Calculated properties

Formula, Space group, System, Functional, Remark, Result
chalcopyrite CuGaSe2, -, "Ni on the Ga site, 1 of 10 replaced", HSE06, "doubtful: differences from other cells or methods may come from unequal k-meshes, smearings or other settings", net spin moment of the cell 3 μB
Ti4AlSiC2, P-6m2, -, HSE06, -, density of states within about 0.4 eV of the Fermi level 0.302 states/eV per atom
orthorhombic TaNbWSi6, Fmm2, -, BEEF-vdW, -, density of states within about 0.2 eV of the Fermi level 0.261 states/eV per atom
Sr3Pt7Zn2, C2/m, "neutral Pt-on-Zn antisite, 48-atom cell, from the pure elements", r2SCAN+SOC, doubtful: it includes the strain energy of another functional's geometry, defect formation energy 0.71 eV